When a Bi substitutional on Ge (Bi_Ge) in Si₂CGe (P-4m2) (1/8 substitution) is calculated with DFT (LDA) (remark: doubtful: it includes the strain energy of another functional's geometry), the substitution energy is 2.16 eV.
When a (1 1 0)-oriented surface of magnesium oxide MgO (t_film = 16.4 Å) is calculated with DFT-PBEsol, the electron affinity is 2.48 eV. Experiment gives MgO (rocksalt, Fm-3m) an electron affinity of 0.85 eV (300 K).
When the (1 1 0) Si surface (H-terminated 5.8 Å slab) is calculated with DFT-PBE, the ionization potential is 4.89 eV.
We ran DFT-PBEsol on a neutral Sn monovacancy (V_Sn) in A15 Zr₃Sn (supercell size: 32 atoms, chemical potential limit: Sn-rich) and found that its formation energy is 4.39 eV.
When a slab model of the (110) surface of scandium sulfide ScS (around 11 angstroms thick, outermost scandium swapped out for lanthanum) is calculated with DFT-PBEsol, the density of states within about 0.2 eV of the Fermi level is 0.571 states/eV per atom.
When the (010) surface of WSiGe (Pmmn) (4.0 Å film) is calculated with DFT (LDA), the density of states within about 0.2 eV of the Fermi level is 1.159 states/eV per atom.
When the (0 0 1) alpha-cristobalite SiO₂ surface (P4₁2₁2) (t_film = 10.7 Å) is calculated with DFT-PBE, the electron affinity is 4.40 eV. In experiments on SiO2 (phase not stated), the electron affinity is 0.9 eV.
We ran MACE-MPA-0 (machine-learned potential) on a Sb substitutional on Se (Sb_Se) (next to 3 Nb) in niobium tungsten selenide NbWSe₄ (P-6m2) (1/16 substitution) (remark: doubtful: it includes the strain energy of another functional's geometry) and found that its substitution energy is 1.54 eV.
When the (100) surface of Zr2Au (I4/mmm) (5.0 Å film) is calculated with DFT-PBE, the density of states within about 0.2 eV of the Fermi level is 1.459 states/eV per atom.
When the tungsten molybdenum oxide WMoO₄ (Cmmm) is calculated with PET-OMAD-S (machine-learned potential) (remark: without LO-TO splitting), the highest zone-center phonon is 755 cm-1.
When the (0 1 0) Pt₂GeSi surface (P2₁/m) (t_film = 5.5 Å) is calculated with DFT-PBEsol, the surface energy is 1.52 J/m2.
We ran HSE06@PBE on the (1 1 0) SiSe₂ surface (I-42d) (t_film = 8.5 Å) and found that its computed band gap is 2.81 eV. Experimentally, bulk SiSe2 (phase not stated) has a band gap of 2.4 eV.
We ran SCAN on a (11-20)-oriented surface of tin silicide SnSi₅ (P3m1) (H-terminated 7.9 Å slab) and found that its electron affinity is 3.45 eV.
We ran DFT-PBEsol on a slab model of the (11-20) surface of Li-Pd compound LiPd (ca. 10 Å thick) and found that its work function is 3.49 eV.
When the V-Al-Bi compound VAlBi (P3₁12) is calculated with DFT (LDA) (remark: doubtful), the formation energy is 0.21 eV/atom.
We ran DFT-PBEsol on the indium telluride InTe (I4/mcm) ((001) biaxial strain, ε_∥ = +1%) and found that its lattice constant a is 8.416 Å and its lattice constant c is 6.998 Å. In the lab, unstrained InTe (TlSe type (B37), I4/mcm) shows a = 8.42, c = 7.12 Å.
When the indium gallium aluminum nitride InGaAl₄N₆ (R3) is calculated with PET-OMAD-S+D3(BJ) (machine-learned potential), the formation energy is -1.13 eV/atom.
We ran DFT-PBEsol on a neutral P-on-Al antisite (P_Al) (next to 3 As and 1 P) in Al₂PAs (R3m) (28-atom supercell, elemental reference states) and found that its formation energy is 2.68 eV.
We ran DFT-PBE on a neutral N monovacancy (V_N) in molybdenum nitride MoN (P6₃/mmc) (32-atom supercell) and found that its mean outward shift of the defect site's first shell of neighbours is -0.001 Å and its largest shift of a host atom is 0.063 Å.
We ran DFT (LDA) on a slab model of the (110) surface of Na-Tl compound NaTl (around 8 angstroms thick, outermost sodium swapped out for lead) and found that its work function is 4.12 eV.
We ran PET-OMat-S (machine-learned potential) on the iron cobalt nickel oxide Fe₂Co₃NiO₈ (R-3m) and found that its bulk modulus is 170 GPa.
When the (1 0 1) Bi₂O₂Se surface (I4/mmm) (t_film = 3.7 Å) is calculated with DFT (LDA), the electron affinity is 3.71 eV.
When Al2O3 (Pbcn) is calculated with DFT-PBEsol, the formation energy is -3.06 eV/atom. Experiment gives Al2O3 (rhombohedral, R-3c) a formation enthalpy of -1675.7 kJ/mol (298 K).
When Ga₃Al₂PAs₄ (Cm) is calculated with GFN1-xTB (tight binding), the volume is 22.8 Å³/atom.